Simulation summary

Within HSE06 hybrid DFT, Sr2CaIr in Pnma is found to have a calculated band gap Eg of 0.00 eV. A (10-10)-oriented film of Zr3O (about 8 Å thick, with S for the outermost O) was studied in r2SCAN meta-GGA, where its calculated band gap Eg equals 0.00 eV. Within TM, La2Pd6Sn in P-3m1 is found to have a calculated band gap Eg of 0.00 eV. Within GGA-PBEsol, a (11-20)-oriented surface of La2AsSb in P63/mmc, hexagonal (8.8 Å film) (remark: doubtful: the gap is so narrow that the bands may be crossed or inverted) is found to have a calculated band gap Eg of 0.14 eV. Within GGA-PBEsol, a (100)-oriented surface of Pd2LaSb2 in P4/nmm, tetragonal (7.0 Å film) is found to have a calculated band gap Eg of 0.00 eV. As measured, bulk Pd2LaSb2 (CaBe2Ge2 type, P4/nmm) has a band gap of 0 eV (a metal, no gap). Within HSE06 hybrid DFT, a (11-20)-oriented surface of Bi2BaO6 in P-31m, trigonal (8.4 Å film) is found to have a calculated band gap Eg of 2.66 eV. Experimentally, bulk Bi2BaO6 (P-31m) has an optical gap of 1.93 eV (diffuse reflectance). Within BEEF-vdW, BaRh3Zn2 in P6/mmm is found to have a calculated band gap Eg of 0.00 eV. Within DFT-LDA, a freestanding sheet of AgSbGa2S5 in P3m1, trigonal (1 layer) is found to have a calculated band gap Eg of 0.00 eV. The (10-10) surface of In2S3 in R-3c (3.8 Å film) was studied in r²SCAN+D4, where its calculated band gap Eg equals 2.31 eV. When bulk In2S3 (I41/amd) is measured, the band gap is 2.1 eV. The (11-20) surface of KGeO6I in P312 (10.1 Å film) was studied in r2SCAN meta-GGA, where its calculated band gap Eg equals 1.54 eV. Within optB88-vdW, the (100) surface of TiTa2Si2 in P4/mbm (6.6 Å film) is found to have a calculated band gap Eg of 0.00 eV. Within r2SCAN meta-GGA, a (100)-oriented film of Ru2YbSi2 (about 8 Å thick, with Au for the outermost Ru) (remark: 4f levels left out) is found to have a calculated band gap Eg of 0.00 eV. A (110)-oriented film of Al2Pd (about 15 Å thick, with Ga for the outermost Al) was studied in r2SCAN meta-GGA, where its calculated band gap Eg equals 0.00 eV. Within HSE06 hybrid DFT, GaCu2BS4 in Ama2, orthorhombic is found to have a calculated band gap Eg of 1.00 eV. Within DFT-LDA, a (100)-oriented surface of In2Cu2Sb in C2/m, monoclinic (12.8 Å film) is found to have a calculated band gap Eg of 0.00 eV. A (11-20)-oriented surface of BiGaCsH in P3m1, trigonal (9.1 Å film) was studied in HISS, where its calculated band gap Eg equals 1.80 eV.